DFT results

monoclinic BaNi$_3$Si$_2$ (C2/m) was studied in DFT-r2SCAN, where its shear elastic modulus equals 30 GPa and its Young modulus equals 78 GPa.